## Ba2O (P4/nmm)
DFT-PBEsol results
cell volume per atom: 39 Å^3/atom

## Y4AsBiSb2 (Cmmm)
DFT-HSE06 results
cell volume per atom: 29 Å^3/atom